According to ωB97X-D3(BJ), the transition state for formation of SiHCl2SiCl3 and SiCl4 from SiHCl3 and Si2Cl6 by homogeneous vapor-phase silylation (singlet-state reaction) has a magnitude of the imaginary frequency of 201 cm-1 and a total Hirshfeld charge on the first reactant's atoms of 0.18 e.
At the ωB97X-D3(BJ) level, the transition state of the gas-phase ligand exchange WCl6 + Si2H6 → WHCl5 + SiH3SiH2Cl (singlet path) shows a magnitude of the imaginary frequency of 90 cm-1, a W-Si distance (additional bond between the two reactants) of 3.19 Å, a W-Si Mayer bond order (additional bond between the two reactants) of 0.17 and a total Hirshfeld charge on the first reactant's atoms of -0.08 e.
At the ωB97X-D3(BJ) level, the transition state for gas-phase addition of HI to WOCl4 to form W(OH)Cl4I (singlet-state reaction) shows a magnitude of the imaginary frequency of 1360 cm-1 and a total Hirshfeld charge on the first reactant's atoms of -0.09 e.
At the ωB97X-D3(BJ) level, the transition state of the gas-phase reaction CoCp(CO)2 + SiH(NH2)3 → CoH(CO)2 + Si(NH2)3(cyclo[CHCHCHCHCH]) (singlet path; second reactant: a molecular model of a hydride on nitride; surface modeled: silicon nitride) (remark: another of the model's groups binds in the highest saddle, which may lie too low) shows a magnitude of the imaginary frequency of 84 cm-1, a Co-Si distance (additional bond between the two reactants) of 2.45 Å, a Co-Si Mayer bond order (additional bond between the two reactants) of 0.38, a C-H distance (additional bond between the two reactants) of 1.85 Å, a C-H Mayer bond order (additional bond between the two reactants) of 0.17 and a total Hirshfeld charge on the first reactant's atoms of -0.04 e.
At the ωB97X-D3(BJ) level, the transition state for formation of Rh(SiH3)(CO)2 and SiH3CH2CHCH2 from Rh(CH2CHCH2)(CO)2 and Si2H6 by homogeneous vapor-phase silylation (singlet PES, step 2/2) shows a magnitude of the imaginary frequency of 186 cm-1, a Rh-Si distance (additional bond between the two reactants) of 2.47 Å, a Rh-Si Mayer bond order (additional bond between the two reactants) of 0.58, a C-Si distance (additional bond between the two reactants) of 2.78 Å, a C-Si Mayer bond order (additional bond between the two reactants) of 0.13 and a total Hirshfeld charge on the first reactant's atoms of 0.16 e.
According to ωB97X-D3(BJ), the transition state of the gas-phase abstraction Pt(MeCp)(CH3)3 + H → Pt(MeCp)(CH2)(CH3)2 + H2 (doublet reaction channel) has a magnitude of the imaginary frequency of 1454 cm-1, a total Hirshfeld charge on the first reactant's atoms of 0.06 e and a net spin population on the first reactant's atoms of 0.59.
At the ωB97X-D3(BJ) level, the transition structure of the gas-phase MoCl5 + B(OH)(OSiH3)2 → Mo(OB(OSiH3)2)Cl4 + HCl reaction (doublet path; second reactant: a molecular model of boron's hydroxyl; surface modeled: silica) shows a magnitude of the imaginary frequency of 842 cm-1, a total Hirshfeld charge on the first reactant's atoms of 0.07 e and a net spin population on the first reactant's atoms of 0.99.
According to ωB97X-D3(BJ), the transition state of the gas-phase protolysis Ir(C2H4)2Cp + HCOOH → Ir(C2H4)2(HCOO) + CpH (singlet path) has a magnitude of the imaginary frequency of 1572 cm-1 and a total Hirshfeld charge on the first reactant's atoms of 0.04 e.
At the ωB97X-D3(BJ) level, the transition state of the gas-phase silylation WBr5 + Si2H6 → W(SiH3)Br4 + SiH3Br (doublet path) shows a magnitude of the imaginary frequency of 47 cm-1, a W-Si distance (additional bond between the two reactants) of 2.83 Å, a W-Si Mayer bond order (additional bond between the two reactants) of 0.44, a Br-Si distance (additional bond between the two reactants) of 2.91 Å, a total Hirshfeld charge on the first reactant's atoms of 0.05 e and a net spin population on the first reactant's atoms of 0.86.
At the ωB97X-D3(BJ) level, the transition state of the gas-phase silylation Co(tmeda)Cl2 + SiH4 → Co(tmeda)(SiH3)Cl + HCl (quartet path; tmeda: tetramethylethylenediamine) shows a magnitude of the imaginary frequency of 777 cm-1, a Co-H distance (additional bond between the two reactants) of 1.83 Å, a Co-H Mayer bond order (additional bond between the two reactants) of 0.18, a total Hirshfeld charge on the first reactant's atoms of 0.07 e and a net spin population on the first reactant's atoms of 2.91.
According to ωB97X-D3(BJ), the transition state of the gas-phase reaction HfI4 + Si(OH)3(Si(OH)3) → Hf(Si(OH)3)I3 + SiI(OH)3 (singlet path; second reactant: a molecular model of an oxygen vacancy, which is an Si-Si bond; surface modeled: silica) (remark: another of the model's groups binds in the highest saddle, which may lie too low) has a magnitude of the imaginary frequency of 123 cm-1, a Hf-O distance (shorter additional bond between the two reactants) of 2.22 Å, a Hf-O Mayer bond order (shorter additional bond between the two reactants) of 0.45, a Hf-O distance (longer additional bond between the two reactants) of 2.36 Å, a Hf-O Mayer bond order (longer additional bond between the two reactants) of 0.31 and a total Hirshfeld charge on the first reactant's atoms of -0.19 e.
At the ωB97X-D3(BJ) level, the transition state of the gas-phase reaction CoCp(CO) + B(OH)(OSiH3)2 → CoH(OB(OSiH3)2)Cp(CO) (triplet path; second reactant: a molecular model of boron's hydroxyl; surface modeled: silica) shows a magnitude of the imaginary frequency of 817 cm-1, a Co-O distance (additional bond between the two reactants) of 2.33 Å, a Co-O Mayer bond order (additional bond between the two reactants) of 0.16, a total Hirshfeld charge on the first reactant's atoms of 0.27 e and a net spin population on the first reactant's atoms of 1.99.
At the ωB97X-D3(BJ) level, the transition state for the oxidative addition reaction PtCl2(CO)2 + CH3OH → PtH(CH3O)Cl2(CO)2 in the gas phase (singlet-state reaction) shows a magnitude of the imaginary frequency of 1349 cm-1 and a total Hirshfeld charge on the first reactant's atoms of 0.06 e.
At the ωB97X-D3(BJ) level, the transition state of the gas-phase oxidative addition Pt(CH3)2(CO) + Si2H6 → Pt(SiH3)2(CH3)2(CO) (singlet path) shows a magnitude of the imaginary frequency of 351 cm-1 and a total Hirshfeld charge on the first reactant's atoms of 0.05 e.
At the ωB97X-D3(BJ) level, the transition state of the gas-phase ligand metathesis of SiF4 with Al(C2H5)3 yielding SiF3CH2CH3 and Al(C2H5)2F (singlet-state reaction) shows a magnitude of the imaginary frequency of 116 cm-1 and a total Hirshfeld charge on the first reactant's atoms of -0.04 e.
According to ωB97X-D3(BJ), the MoO2Cl2 + HI → MoO2ClI + HCl TS (protolysis, gas phase) (singlet-state reaction) has a magnitude of the imaginary frequency of 618 cm-1 and a total Hirshfeld charge on the first reactant's atoms of -0.11 e.
According to ωB97X-D3(BJ), the transition state of the gas-phase oxidative addition Ir(acac)(CO) + NH3 → IrH(acac)(NH2)(CO) (singlet path; acac: acetylacetonate) has a magnitude of the imaginary frequency of 1036 cm-1 and a total Hirshfeld charge on the first reactant's atoms of 0.01 e.
According to ωB97X-D3(BJ), the transition state of the gas-phase oxidative addition MoCp(CO)(NO) + CH3OH → MoH(CH3O)Cp(CO)(NO) (singlet-state reaction) has a magnitude of the imaginary frequency of 1276 cm-1, a C-H distance (additional bond between the two reactants) of 1.68 Å, a C-H Mayer bond order (additional bond between the two reactants) of 0.23 and a total Hirshfeld charge on the first reactant's atoms of 0.14 e.
According to ωB97X-D3(BJ), the transition state of the gas-phase ligand metathesis of SnCl4 with Zn(C2H5)2 yielding Sn(C2H5)Cl3 and Zn(C2H5)Cl (singlet-state reaction) has a magnitude of the imaginary frequency of 80 cm-1, a Cl-Zn distance (additional bond between the two reactants) of 2.88 Å, a Cl-Zn Mayer bond order (additional bond between the two reactants) of 0.13 and a total Hirshfeld charge on the first reactant's atoms of -0.03 e.
According to ωB97X-D3(BJ), the transition state for formation of Ta(SiHCl2)F4 and HF from TaF5 and SiH2Cl2 by homogeneous vapor-phase silylation (singlet-state reaction) has a magnitude of the imaginary frequency of 250 cm-1, a Ta-Cl distance (additional bond between the two reactants) of 2.69 Å, a Ta-Cl Mayer bond order (additional bond between the two reactants) of 0.35 and a total Hirshfeld charge on the first reactant's atoms of -0.16 e.
At the ωB97X-D3(BJ) level, the transition state of the gas-phase abstraction Ir(MeCp)(chd) + CH3 → Ir(cyclo[CH2CHCHCHCHCH])(MeCp) + CH4 (doublet path; chd: 1,3-cyclohexadiene) shows a magnitude of the imaginary frequency of 1620 cm-1, a total Hirshfeld charge on the first reactant's atoms of 0.04 e and a net spin population on the first reactant's atoms of 0.47.
At the ωB97X-D3(BJ) level, the transition state of the gas-phase silylation SiBr4 + SiH4 → SiH3SiBr3 + HBr (singlet path) shows a magnitude of the imaginary frequency of 861 cm-1, a Br-Si distance (additional bond between the two reactants) of 3.54 Å, a Br-Si Mayer bond order (additional bond between the two reactants) of 0.12, a Si-H distance (additional bond between the two reactants) of 1.66 Å, a Si-H Mayer bond order (additional bond between the two reactants) of 0.34 and a total Hirshfeld charge on the first reactant's atoms of -0.18 e.
At the ωB97X-D3(BJ) level, the transition state of the gas-phase ligand exchange SiH3N(CH3)2 + AlH(CH3)2 → SiH4 + Al(N(CH3)2)(CH3)2 (singlet-state reaction) shows a magnitude of the imaginary frequency of 187 cm-1, a Si-Al distance (additional bond between the two reactants) of 2.72 Å, a Si-Al Mayer bond order (additional bond between the two reactants) of 0.23 and a total Hirshfeld charge on the first reactant's atoms of -0.01 e.
According to ωB97X-D3(BJ), the transition state of the gas-phase ligand exchange Cu(acac)2 + Zn(C2H5)2 → Cu(C2H5)(acac) + Zn(C2H5)(acac) (doublet path; acac: acetylacetonate) has a magnitude of the imaginary frequency of 63 cm-1, a total Hirshfeld charge on the first reactant's atoms of 0.11 e and a net spin population on the first reactant's atoms of 0.95.